Simulation summary

According to DFT-LDA, orthorhombic Ti6W3CoNi2 (Cmmm) (remark: doubtful: it includes the strain energy of another functional's geometry) has an energy of mixing from Ti2WCo and Ti2WNi in the P4/mmm structure of -4.037 meV/atom.